Relaxed structures from a DFT study of a Ge vacancy near the interface of HfO2 on Ge(001)

They can include metastable forms and reference structures, such as a clean host or a free molecule. Learned potentials proposed many of the starting structures, and made any amorphous part.

A periodic cell (Ge175H8Hf74O172, charge -2), relaxed in HSE06:
429
Lattice="11.3521 11.3521 0 -11.3521 11.3521 0 -0.0988 -0.4446 27.7928" pbc="T T T"
Ge -0.263 8.832 0.435
Ge -0.271 20.198 0.421
Ge 0.438 2.479 0.502
Ge -3.145 5.552 0.525
Ge -5.446 7.979 0.494
Ge 5.906 7.981 0.487
Ge 0.429 13.824 0.503
Ge -3.147 16.902 0.517
Ge -8.632 11.409 0.609
Ge 2.722 11.414 0.603
Ge 3.349 5.04 0.679
Ge -2.575 11.355 0.664
Ge 8.764 11.376 0.654
Ge -6.204 14.618 0.675
Ge 5.157 14.631 0.687
Ge 3.359 16.403 0.687
Ge -1.49 7.054 1.683
Ge -4.228 9.805 1.731
Ge 7.114 9.824 1.718
Ge -1.496 18.416 1.669
Ge -7.106 12.741 1.945
Ge 4.246 12.752 1.942
Ge 1.523 4.106 1.976
Ge 4.268 6.925 1.961
Ge 1.334 9.923 1.958
Ge -4.365 15.482 2.041
Ge 1.52 15.466 1.964
Ge 4.293 18.273 1.991
Ge 1.326 21.276 1.961
Ge -1.227 1.423 2.054
Ge -1.22 12.755 2.062
Ge 6.994 15.492 2.061
Ge -0.015 5.632 3.172
Ge -5.646 11.234 3.215
Ge 5.703 11.25 3.215
Ge -0.03 16.981 3.158
Ge -2.837 19.791 3.25
Ge -2.822 8.429 3.272
Ge 2.808 8.43 3.268
Ge 2.81 19.778 3.265
Ge -2.804 2.779 3.373
Ge -2.813 14.114 3.352
Ge -5.626 5.626 3.521
Ge -11.315 11.283 3.515
Ge 0.049 11.27 3.522
Ge -8.519 14.039 3.473
Ge 2.833 14.055 3.469
Ge -5.663 16.968 3.474
Ge -1.385 4.255 4.739
Ge 1.402 6.99 4.686
Ge -7.076 9.836 4.686
Ge 4.263 9.866 4.681
Ge -4.225 12.617 4.7
Ge 7.122 12.637 4.705
Ge -1.411 15.598 4.715
Ge 1.391 18.341 4.67
Ge 7.114 7.082 4.78
Ge -1.43 9.798 4.789
Ge -7.094 15.505 4.815
Ge 4.266 15.512 4.828
Ge -1.456 21.176 4.769
Ge -4.157 7.06 4.852
Ge -9.902 12.682 4.924
Ge 1.45 12.689 4.915
Ge -5.639 14.05 6.141
Ge -0.011 19.739 6.138
Ge -0.004 2.815 6.22
Ge 2.832 5.602 6.155
Ge 0.043 8.406 6.181
Ge -5.66 8.46 6.188
Ge 5.644 8.462 6.168
Ge -8.453 11.211 6.214
Ge -2.839 11.246 6.176
Ge 2.9 11.249 6.224
Ge 8.493 11.258 6.182
Ge 5.734 14.084 6.164
Ge -0.024 14.156 6.2
Ge -2.833 16.984 6.173
Ge 2.805 16.952 6.152
Ge -2.691 5.655 6.295
Ge -1.443 1.352 7.586
Ge -4.205 4.18 7.574
Ge 1.458 4.21 7.632
Ge -7.12 7.014 7.566
Ge 4.14 7.111 7.588
Ge -9.939 9.791 7.568
Ge -4.206 9.833 7.627
Ge 1.493 9.787 7.602
Ge 7.061 9.875 7.599
Ge -7.016 12.633 7.602
Ge -1.44 12.688 7.595
Ge 4.32 12.697 7.612
Ge -4.269 15.523 7.553
Ge 1.415 15.563 7.613
Ge -1.419 18.373 7.617
Ge -1.178 7.001 7.804
Ge 5.576 5.591 8.898
Ge -0.015 -0.117 8.96
Ge -2.791 2.813 9.037
Ge -5.681 5.585 8.968
Ge -8.548 8.391 9.022
Ge 8.496 8.462 9.012
Ge -5.62 11.235 9.046
Ge -0.006 11.21 8.958
Ge -8.465 14.073 8.959
Ge -2.854 14.134 9
Ge 2.853 14.12 8.997
Ge -0.014 16.953 9.041
Ge -2.73 8.462 9.063
Ge 5.661 11.253 9.059
Ge 2.524 8.181 9.172
Ge 0.432 5.662 9.347
Ge 1.407 1.313 10.33
Ge -4.228 7.003 10.343
Ge 7.008 7.001 10.299
Ge 4.094 9.774 10.284
Ge 1.397 12.663 10.333
Ge -1.28 4.208 10.445
Ge 4.153 4.247 10.417
Ge -7.106 9.813 10.39
Ge -4.241 12.713 10.439
Ge 7.116 12.714 10.417
Ge -1.411 15.514 10.442
Ge 4.246 15.556 10.447
Ge 9.934 9.867 10.47
Ge 1.359 18.376 10.491
Ge -1.289 9.811 10.566
Ge 2.367 5.641 11.572
Ge 5.53 8.381 11.683
Ge -8.562 11.242 11.746
Ge -2.886 17.015 11.723
Ge 0.012 2.631 11.847
Ge -2.756 5.675 11.774
Ge 0.282 8.263 11.841
Ge -5.69 8.366 11.763
Ge 2.774 11.246 11.76
Ge 0.02 14.026 11.82
Ge -5.733 14.131 11.797
Ge 5.679 14.101 11.835
Ge -2.749 11.35 11.873
Ge 8.545 11.347 11.877
Ge 2.745 16.92 11.89
Ge -0.033 19.805 11.973
Ge 6.959 9.894 13.004
Ge -4.055 4.084 13.109
Ge 3.975 6.988 13.051
Ge -4.274 9.891 13.082
Ge -7.205 12.7 13.15
Ge -4.164 15.469 13.123
Ge -7.143 6.973 13.236
Ge 4.127 12.714 13.158
Ge 1.313 4.141 13.27
Ge -1.365 7.057 13.334
Ge -9.898 9.908 13.331
Ge 1.373 9.948 13.329
Ge 1.299 15.5 13.305
Ge -1.536 18.355 13.322
Ge -1.354 1.309 13.423
Ge -1.348 12.711 13.42
Ge 5.719 5.664 14.244
Ge -5.432 5.631 14.299
Ge -5.855 11.149 14.413
Ge 5.463 11.156 14.421
Ge -0.559 5.077 14.514
Ge 8.064 8.345 14.491
Ge -0.595 16.457 14.505
Ge -2.257 3.278 14.602
Ge -3.134 8.33 14.56
Ge -8.185 8.72 14.624
Ge 3.109 8.773 14.577
Ge -2.311 14.662 14.573
Ge 2.591 2.523 14.658
O -4.577 7.206 14.71
O 6.623 7.219 14.666
Ge 2.597 13.902 14.689
Ge 0.237 0.064 14.895
Ge 0.238 11.465 14.929
O -6.997 9.995 15.213
O 4.381 9.956 15.225
O 1.451 1.319 15.508
H 6.315 11.793 15.539
H -5.063 11.82 15.556
O 1.453 12.726 15.554
H -0.103 5.281 15.948
H -0.153 16.722 15.932
O -5.497 5.185 16.013
O -5.66 16.575 15.963
O -7.874 14.169 16.117
O 3.518 14.206 16.122
O 2.585 8.43 16.198
O 7.908 8.782 16.208
O 2.578 19.792 16.229
O -2.684 3.003 16.306
O 2.916 5.594 16.337
O -3.374 8.799 16.265
O 10.875 10.751 16.323
O -2.706 14.366 16.275
O -0.492 10.818 16.364
O 2.98 16.976 16.37
O -2.909 5.926 16.691
O -2.971 17.261 16.654
Hf 6.512 7.087 16.822
Hf -4.789 7.105 16.853
O -0.003 7.903 17.014
O -0.007 19.236 17.004
O -6.405 8.067 17.178
O 4.898 8.011 17.269
O -7.062 11.872 17.32
O 4.281 11.869 17.311
Hf 1.8 6.898 17.409
Hf 1.796 18.238 17.426
Hf -3.89 4.166 17.468
Hf 3.94 4.396 17.503
Hf -7.366 9.795 17.537
Hf 3.971 9.77 17.535
O -9.304 10.636 17.53
O 2.044 10.637 17.511
O -3.296 11.837 17.514
O 8.042 11.837 17.489
O -5.6 14.355 17.467
O 5.754 14.361 17.51
Hf -3.896 15.509 17.473
Hf 3.952 15.738 17.55
Hf 2.389 12.648 17.702
Hf -8.964 12.653 17.684
O 0.228 5.645 17.945
Hf -5.184 12.433 17.942
Hf 6.155 12.423 17.929
O 0.221 16.976 17.919
Hf 0.219 9.703 18.037
Hf 0.214 21.041 18.027
O 2.175 3.315 18.106
Hf 8.131 9.798 18.131
O 2.175 14.667 18.11
Hf -1.552 6.7 18.188
Hf -3.207 9.805 18.166
O -5.28 10.272 18.206
O 6.068 10.26 18.174
Hf -1.564 18.047 18.169
O -5.52 16.926 18.333
O -5.55 5.614 18.363
Hf -1.661 1.543 18.512
O -3.789 7.702 18.536
O 7.558 7.69 18.493
Hf -1.648 12.886 18.531
O 0.462 1.207 18.558
O 0.465 12.553 18.582
O -1.529 8.61 18.794
O 9.821 10.882 18.836
O -1.542 19.954 18.77
O 2.786 5.666 18.874
O 1.861 8.327 18.873
O -1.529 10.886 18.893
O 2.761 17.011 18.898
O 1.821 19.66 18.896
O -0.925 3.467 18.973
O -3.068 5.246 18.974
O -3.341 14.069 18.972
O 8.017 14.065 18.985
O -0.922 14.814 18.975
O -3.045 16.6 18.958
Hf 0.877 4.25 19.28
Hf 0.878 15.609 19.288
O -7.438 9.86 19.555
O 3.927 9.886 19.556
O -8.5 12.471 19.732
O 2.855 12.473 19.746
O -5.642 12.322 19.841
O 5.716 12.311 19.832
Hf -4.605 6.428 19.93
O -7.13 15.111 19.859
O 4.219 15.112 19.865
Hf -4.602 17.781 19.904
O 0.606 10.214 20.041
O 0.556 21.559 20.049
O -3.643 10.182 20.144
O 7.723 10.177 20.107
O -1.162 6.141 20.193
O -1.144 17.501 20.17
Hf -2.32 4.024 20.47
O -5.406 8.159 20.528
O 5.95 8.156 20.507
Hf -5.653 10.236 20.547
Hf 5.716 10.234 20.547
Hf -2.31 15.38 20.466
Hf 0.974 0.848 20.627
O -1.308 1.357 20.595
O -1.314 12.733 20.619
Hf -8.962 9.091 20.74
Hf 2.406 9.102 20.73
Hf 0.975 12.202 20.652
O 1.226 2.864 20.824
Hf 3.379 5.436 20.829
O 1.226 14.224 20.83
Hf 3.378 16.785 20.848
Hf -6.955 13.442 20.877
Hf 4.407 13.431 20.878
O 1.222 5.436 20.996
Hf -1.83 10.431 20.997
Hf 9.545 10.426 20.955
O 1.222 16.791 21.011
O -3.549 5.42 21.337
O 3.329 7.357 21.327
O -3.542 16.785 21.315
O 3.326 18.708 21.337
O -6.015 5.785 21.479
O 5.341 5.784 21.456
O -0.916 3.9 21.913
Hf -0.382 6.754 21.933
O -1.822 8.601 21.915
O -0.916 15.282 21.918
Hf -0.383 18.104 21.927
O -1.814 19.953 21.896
O -7.186 9.55 22.022
O 4.172 9.552 22.015
O -9.345 10.837 21.97
O 2.012 10.839 21.983
O -3.303 3.019 22.067
O 0.887 8.327 22.119
O -3.301 14.385 22.057
O 0.886 19.678 22.13
O -5.926 11.663 22.213
O 5.424 11.672 22.201
Hf -6.201 7.761 22.405
Hf 5.153 7.764 22.388
O -0.44 11.235 22.352
O 10.903 11.24 22.351
O -2.99 11.516 22.387
O 8.362 11.506 22.354
O 3.027 4.382 22.508
O -8.144 13.096 22.467
O 3.213 13.097 22.468
O -6.018 14.487 22.483
O 5.328 14.488 22.477
O 3.024 15.738 22.526
Hf 1.002 3.895 22.617
Hf 1 15.253 22.626
Hf -1.683 1.854 22.74
O 6.747 9.226 22.719
Hf -4.607 4.494 22.78
O -4.605 9.208 22.756
Hf -1.692 13.219 22.755
Hf -4.605 15.859 22.762
Hf -7.712 11.227 23.278
Hf 3.649 11.224 23.28
O -1.818 17.807 23.346
O 0.346 2.071 23.407
O -1.817 6.449 23.356
O -4.592 6.695 23.376
O 6.762 6.712 23.353
Hf 0.609 9.883 23.435
O 0.345 13.426 23.405
Hf 0.594 21.244 23.437
O 0.641 5.727 23.513
O 0.638 17.082 23.523
Hf 8.383 8.22 23.629
Hf -2.968 8.209 23.652
Hf -4.566 11.149 23.741
Hf 6.801 11.167 23.721
Hf -7.5 14.564 23.951
Hf 3.851 14.553 23.955
O -6.748 7.499 24.339
O 4.612 7.506 24.324
O -8.919 9.875 24.292
O 2.447 9.859 24.285
O -1.801 3.414 24.435
O -1.008 9.067 24.432
O -1.817 14.762 24.43
O -1.021 20.432 24.426
O -6.362 10.439 24.617
O 5.002 10.44 24.608
O -2 12.339 24.637
O 9.294 12.345 24.615
O 1.877 3.705 24.656
O -3.963 4.549 24.736
O 4.897 4.74 24.723
O 6.728 12.977 24.742
O 1.876 15.055 24.673
O -3.97 15.937 24.71
O 4.911 16.081 24.718
O -4.579 12.956 24.767
O -3.359 9.903 24.892
O 7.979 9.904 24.876
O -8.24 12.764 24.903
O 3.104 12.756 24.903
Hf -1.98 5.386 25.064
O -11.058 11.221 25.126
O 0.32 11.202 25.13
Hf -1.992 16.744 25.054
Hf 1.14 1.731 25.238
Hf 1.133 13.075 25.239
Hf -5.266 6.31 25.289
Hf 6.092 6.319 25.272
Hf 1.458 5.731 25.442
Hf 1.45 17.086 25.449
O -3.228 18.375 25.444
O -3.23 7.009 25.459
Hf -7.683 8.876 25.56
Hf 3.684 8.877 25.558
Hf -1.611 10.626 25.592
Hf 9.718 10.644 25.584
Hf 8.257 13.8 25.632
O 2.199 7.523 25.682
Hf -3.051 13.761 25.665
O 2.177 18.886 25.674
O -0.347 5.747 26.147
O -0.356 17.092 26.15
O 5.247 7.819 26.648
O -0.128 2.472 26.67
O -6.115 7.813 26.658
O -0.156 13.804 26.671
O 2.593 4.959 26.924
H 0.316 8.02 26.918
O -2.72 15.485 26.94
O 2.621 16.352 26.931
H 0.312 19.395 26.904
O -2.714 4.13 26.954
O -2.817 11.93 27.002
O 8.516 11.944 26.989
H -5.839 13.78 27.051
H 5.535 13.808 27.062
O -7.97 9.943 27.241
O 3.389 9.954 27.234
O -4.633 6.072 27.618
O -1.475 9.762 27.585
O 9.869 9.781 27.581
O -9.767 12.227 27.605
O 1.587 12.236 27.6
O -4.626 17.432 27.613

A periodic cell (Ge175H8Hf74O172, charge -3, net moment 1 μB), relaxed in HSE06:
429
Lattice="11.3521 11.3521 0 -11.3521 11.3521 0 -0.0988 -0.4446 27.7928" pbc="T T T"
Ge -0.273 8.832 0.436
Ge -0.277 20.192 0.423
Ge 0.426 2.478 0.503
Ge -3.155 5.551 0.523
Ge -5.455 7.98 0.493
Ge 5.898 7.977 0.49
Ge 0.419 13.826 0.501
Ge -3.155 16.899 0.517
Ge -8.639 11.412 0.605
Ge 2.712 11.415 0.602
Ge 3.341 5.04 0.686
Ge -2.585 11.358 0.662
Ge 8.76 11.368 0.655
Ge -6.212 14.619 0.677
Ge 5.143 14.626 0.681
Ge 3.344 16.397 0.687
Ge -1.501 7.053 1.683
Ge -4.241 9.81 1.727
Ge 7.106 9.82 1.72
Ge -1.504 18.413 1.671
Ge -7.116 12.743 1.946
Ge 4.237 12.748 1.943
Ge 1.512 4.105 1.979
Ge 4.259 6.924 1.964
Ge 1.325 9.922 1.957
Ge -4.374 15.484 2.045
Ge 1.512 15.459 1.97
Ge 4.271 18.273 1.977
Ge 1.318 21.277 1.957
Ge -1.236 1.418 2.053
Ge -1.23 12.76 2.059
Ge 6.98 15.487 2.053
Ge -0.027 5.63 3.175
Ge -5.656 11.238 3.217
Ge 5.692 11.243 3.217
Ge -0.038 16.978 3.16
Ge -2.837 8.432 3.266
Ge 2.797 8.428 3.272
Ge -2.845 19.786 3.254
Ge 2.8 19.782 3.264
Ge -2.817 2.775 3.366
Ge -2.823 14.115 3.355
Ge -5.656 5.622 3.501
Ge -11.321 11.281 3.513
Ge 0.035 11.27 3.517
Ge -8.528 14.039 3.476
Ge 2.821 14.043 3.475
Ge -5.674 16.967 3.48
Ge -1.406 4.25 4.732
Ge 1.389 6.989 4.691
Ge -7.092 9.846 4.689
Ge 4.255 9.858 4.687
Ge -4.236 12.621 4.706
Ge 7.113 12.631 4.703
Ge -1.417 15.596 4.718
Ge 1.383 18.342 4.669
Ge -4.198 7.06 4.821
Ge 7.106 7.079 4.787
Ge -1.441 9.8 4.783
Ge -7.109 15.509 4.824
Ge 4.254 15.504 4.824
Ge -1.463 21.174 4.769
Ge -9.919 12.684 4.924
Ge 1.442 12.673 4.921
Ge -5.649 14.057 6.148
Ge 2.797 16.949 6.15
Ge -0.015 19.741 6.141
Ge -0.011 2.824 6.22
Ge 2.81 5.597 6.168
Ge -2.748 5.657 6.249
Ge 0.012 8.397 6.178
Ge -5.676 8.463 6.18
Ge 5.632 8.451 6.179
Ge -8.462 11.228 6.221
Ge -2.85 11.245 6.175
Ge 2.88 11.22 6.238
Ge 8.487 11.256 6.184
Ge -0.031 14.148 6.199
Ge 5.717 14.071 6.164
Ge -2.837 16.982 6.178
Ge -1.453 1.358 7.583
Ge -4.219 4.17 7.564
Ge -7.128 7.014 7.562
Ge 4.129 7.1 7.604
Ge 1.484 9.744 7.621
Ge -9.944 9.8 7.57
Ge -4.229 9.84 7.624
Ge 7.057 9.87 7.6
Ge -7.042 12.666 7.619
Ge -1.442 12.68 7.597
Ge 4.31 12.675 7.613
Ge -4.273 15.525 7.564
Ge 1.412 15.555 7.61
Ge -1.422 18.373 7.62
Ge 1.396 4.247 7.652
Ge -1.252 6.971 7.742
Ge 5.571 5.584 8.919
Ge -0.016 -0.102 8.963
Ge -2.798 2.816 9.04
Ge 2.866 2.776 8.973
Ge -5.688 5.583 8.96
Ge -8.549 8.397 9.019
Ge -2.747 8.459 9.036
Ge 8.496 8.462 9.017
Ge -0.01 11.193 8.955
Ge -5.635 11.252 9.041
Ge -2.854 14.127 9.001
Ge 2.849 14.107 8.996
Ge -0.012 16.949 9.037
Ge 5.658 11.239 9.069
Ge 2.514 8.138 9.22
Ge 0.371 5.778 9.315
Ge 1.408 1.334 10.331
Ge -4.235 7.004 10.335
Ge 7.01 7.003 10.31
Ge 4.105 9.752 10.293
Ge 1.398 12.643 10.332
Ge -1.273 4.231 10.4
Ge -7.111 9.823 10.391
Ge -4.237 12.704 10.443
Ge 7.116 12.709 10.409
Ge -1.405 15.508 10.44
Ge 4.245 15.55 10.44
Ge 4.141 4.279 10.47
Ge 9.937 9.874 10.469
Ge 1.363 18.375 10.485
Ge -1.29 9.787 10.556
Ge 2.386 5.758 11.6
Ge 5.544 8.376 11.719
Ge -8.558 11.263 11.747
Ge -2.872 17.014 11.723
Ge 0.03 2.679 11.837
Ge -2.758 5.668 11.755
Ge 0.296 8.219 11.804
Ge -5.692 8.37 11.756
Ge 2.779 11.225 11.761
Ge 0.026 14.013 11.815
Ge -5.723 14.132 11.786
Ge 5.682 14.097 11.829
Ge -2.74 11.334 11.859
Ge 8.557 11.36 11.88
Ge 2.75 16.917 11.884
Ge -0.022 19.809 11.967
Ge 6.989 9.896 13.017
Ge -4.052 4.085 13.101
Ge 4.029 6.959 13.117
Ge -4.272 9.89 13.079
Ge 4.135 12.703 13.149
Ge -4.14 15.456 13.119
Ge -7.142 6.974 13.232
Ge -7.202 12.72 13.16
Ge 1.357 4.177 13.264
Ge -1.365 7.049 13.313
Ge -9.893 9.92 13.326
Ge 1.388 9.903 13.322
Ge 1.311 15.487 13.296
Ge -1.51 18.351 13.32
Ge -1.332 1.335 13.407
Ge -1.333 12.689 13.417
Ge -5.429 5.631 14.292
Ge 5.782 5.663 14.261
Ge -5.854 11.154 14.407
Ge 5.48 11.159 14.422
Ge -0.542 5.078 14.496
Ge -3.128 8.327 14.548
Ge 8.112 8.356 14.505
Ge -0.577 16.444 14.501
Ge -2.248 3.288 14.594
Ge -8.184 8.726 14.619
Ge 3.142 8.756 14.591
Ge -2.292 14.647 14.565
Ge 2.583 2.541 14.669
O -4.576 7.207 14.707
O 6.689 7.217 14.684
Ge 2.609 13.887 14.683
Ge 0.238 0.074 14.894
Ge 0.261 11.436 14.916
O -6.991 9.994 15.215
O 4.386 9.976 15.237
O 1.459 1.315 15.522
H 6.313 11.815 15.545
O 1.467 12.708 15.549
H -5.058 11.815 15.555
H -0.115 5.302 15.935
H -0.133 16.714 15.926
O -5.491 5.187 16.01
O -5.579 16.56 15.983
O -7.878 14.165 16.139
O 3.512 14.2 16.129
O 2.599 8.438 16.217
O 7.945 8.792 16.225
O 2.583 19.792 16.227
O -2.681 3.01 16.3
O -3.371 8.798 16.258
O 10.88 10.754 16.324
O -2.699 14.371 16.272
O 2.954 5.602 16.357
O -0.476 10.806 16.359
O 2.987 16.974 16.372
O -2.906 5.931 16.69
O -2.936 17.274 16.667
Hf -4.785 7.108 16.845
Hf 6.54 7.094 16.828
O 0.006 7.9 17.012
O 0 19.238 17.008
O 4.928 8.03 17.249
O -6.402 8.066 17.186
O -7.053 11.875 17.325
O 4.292 11.877 17.321
Hf 1.811 6.897 17.414
Hf 1.804 18.24 17.425
Hf -3.885 4.172 17.459
Hf 3.949 4.387 17.529
Hf -7.36 9.797 17.533
Hf 3.985 9.78 17.527
O -9.295 10.638 17.533
O 2.055 10.639 17.525
O -3.29 11.835 17.505
O 8.053 11.84 17.492
O -5.597 14.359 17.481
O 5.758 14.365 17.508
Hf -3.891 15.518 17.457
Hf 3.957 15.738 17.551
Hf -8.956 12.658 17.673
Hf 2.396 12.651 17.693
O 0.237 5.643 17.942
Hf -5.174 12.437 17.942
Hf 6.169 12.433 17.935
O 0.231 16.979 17.925
Hf 0.226 9.7 18.033
Hf 0.222 21.044 18.025
O 2.18 3.317 18.125
Hf 8.144 9.803 18.137
O 2.182 14.668 18.118
Hf -1.544 6.699 18.181
Hf -3.202 9.803 18.157
O -5.272 10.273 18.207
O 6.079 10.268 18.186
Hf -1.554 18.05 18.171
O -5.525 16.939 18.346
O -5.545 5.614 18.36
Hf -1.653 1.545 18.512
O -3.784 7.703 18.531
O 7.572 7.693 18.506
Hf -1.644 12.886 18.522
O 0.469 1.208 18.559
O 0.472 12.556 18.579
O -1.523 8.607 18.792
O 9.83 10.886 18.843
O -1.529 19.959 18.778
O 2.785 5.666 18.889
O 1.851 8.318 18.886
O -1.523 10.884 18.88
O 2.769 17.012 18.901
O 1.829 19.661 18.895
O -0.92 3.468 18.974
O -3.061 5.246 18.97
O -3.337 14.062 18.966
O 8.019 14.064 18.98
O -0.918 14.813 18.973
O -3.047 16.594 18.958
Hf 0.88 4.259 19.289
Hf 0.881 15.609 19.29
O -7.43 9.863 19.554
O 3.93 9.877 19.553
O -8.492 12.474 19.735
O 2.861 12.474 19.748
O -5.633 12.322 19.842
O 5.722 12.316 19.837
Hf -4.6 6.43 19.923
O -7.123 15.112 19.867
O 4.226 15.112 19.872
Hf -4.595 17.782 19.908
O 0.597 10.214 20.045
O 0.567 21.561 20.048
O -3.633 10.181 20.138
O 7.728 10.179 20.116
O -1.151 6.135 20.189
O -1.144 17.497 20.174
Hf -2.315 4.023 20.465
O -5.402 8.16 20.523
O 5.954 8.157 20.51
Hf -5.643 10.236 20.542
Hf 5.718 10.235 20.541
Hf -2.312 15.373 20.461
Hf 0.985 0.851 20.621
O -1.306 1.362 20.596
Hf 0.983 12.203 20.643
O -1.312 12.726 20.612
Hf -8.955 9.094 20.737
Hf 2.408 9.101 20.731
O 1.228 2.866 20.831
Hf 3.384 5.436 20.84
O 1.229 14.223 20.832
Hf 3.382 16.784 20.85
Hf -6.949 13.438 20.88
Hf 4.41 13.432 20.883
O 1.226 5.438 21.008
Hf -1.817 10.428 20.985
Hf 9.55 10.428 20.959
O 1.223 16.79 21.012
O -3.541 5.426 21.33
O 3.333 7.358 21.332
O -3.536 16.781 21.317
O 3.33 18.709 21.336
O -6.01 5.786 21.475
O 5.346 5.785 21.463
O -0.915 3.901 21.915
Hf -0.38 6.753 21.933
O -1.816 8.598 21.911
O -0.917 15.269 21.915
Hf -0.382 18.106 21.927
O -1.81 19.954 21.899
O -7.18 9.552 22.02
O 4.176 9.555 22.015
O -9.341 10.838 21.97
O 2.014 10.839 21.981
O -3.303 3.022 22.059
O 0.89 8.326 22.122
O -3.303 14.378 22.052
O 0.889 19.679 22.128
O -5.924 11.666 22.21
O 5.427 11.674 22.203
Hf -6.197 7.763 22.401
Hf 5.158 7.766 22.391
O -0.44 11.235 22.353
O 10.907 11.242 22.352
O -2.987 11.512 22.381
O 8.366 11.509 22.359
O 3.028 4.384 22.519
O -8.14 13.097 22.47
O 3.214 13.098 22.473
O -6.018 14.49 22.489
O 5.329 14.494 22.488
O 3.024 15.74 22.53
Hf 1.002 3.895 22.624
Hf 0.999 15.251 22.626
Hf -1.681 1.856 22.741
O -4.601 9.21 22.749
O 6.751 9.224 22.725
Hf -1.689 13.214 22.75
Hf -4.599 4.498 22.771
Hf -4.6 15.857 22.76
Hf -7.708 11.226 23.277
Hf 3.65 11.225 23.28
O -1.819 17.806 23.346
O 0.344 2.073 23.416
O -1.817 6.448 23.356
O -4.593 6.698 23.372
O 6.763 6.712 23.357
Hf 0.608 9.885 23.434
O 0.344 13.424 23.409
Hf 0.598 21.244 23.434
O 0.639 5.727 23.517
O 0.635 17.081 23.52
Hf -2.967 8.209 23.649
Hf 8.385 8.219 23.633
Hf -4.56 11.152 23.735
Hf 6.802 11.165 23.722
Hf -7.5 14.563 23.958
Hf 3.849 14.558 23.963
O -6.748 7.5 24.333
O 4.611 7.506 24.324
O -8.915 9.872 24.288
O 2.447 9.861 24.284
O -1.813 3.413 24.432
O -1.008 9.067 24.431
O -1.821 14.761 24.427
O -1.016 20.429 24.427
O -6.358 10.439 24.614
O 5.003 10.441 24.608
O -2.004 12.338 24.632
O 9.308 12.342 24.618
O 1.876 3.704 24.664
O -3.973 4.56 24.727
O 4.89 4.738 24.742
O 6.739 12.971 24.747
O 1.871 15.054 24.672
O -3.974 15.936 24.71
O 4.891 16.084 24.75
O -4.581 12.957 24.762
O -3.36 9.903 24.888
O 7.984 9.904 24.877
O -8.24 12.762 24.907
O 3.105 12.759 24.907
Hf -1.989 5.386 25.065
O -11.051 11.215 25.127
O 0.318 11.202 25.13
Hf -1.995 16.743 25.054
Hf 1.139 1.727 25.246
Hf 1.132 13.075 25.243
Hf -5.271 6.311 25.287
Hf 6.088 6.317 25.276
Hf 1.453 5.731 25.447
Hf 1.446 17.084 25.448
O -3.228 18.375 25.446
O -3.231 7.013 25.456
Hf -7.683 8.876 25.559
Hf 3.68 8.876 25.559
Hf -1.612 10.626 25.592
Hf 9.724 10.639 25.586
Hf 8.268 13.786 25.642
O 2.197 7.522 25.679
Hf -3.053 13.761 25.662
O 2.182 18.881 25.674
O -0.354 5.744 26.147
O -0.361 17.094 26.147
O 5.242 7.82 26.649
O -0.145 2.466 26.668
O -6.118 7.817 26.654
O -0.164 13.805 26.667
O -2.724 4.131 26.948
O 2.583 4.964 26.932
H 0.302 8.021 26.916
O -2.726 15.482 26.939
O 2.591 16.337 26.935
H 0.303 19.388 26.904
O -2.823 11.933 26.997
O 8.517 11.94 26.989
H -5.846 13.781 27.053
H 5.513 13.798 27.055
O -7.978 9.949 27.234
O 3.379 9.958 27.229
O -4.64 6.075 27.613
O -1.484 9.765 27.584
O 9.865 9.775 27.578
O -9.773 12.232 27.599
O 1.579 12.239 27.596
O -4.634 17.429 27.608
